Calculated properties

[PBE] tetragonal SrPd₂As₂ (P4/mmm), In on the Pd site (In_Pd), 25% In: density of electronic states g(E) within roughly 0.4 eV on either side of the Fermi level = 0.379 states/eV per atom